Calculated properties

When Zr4P3O (Cmmm) is calculated with HSE06, the density of states within about 0.2 eV of the Fermi energy is 0.434 states/eV per atom.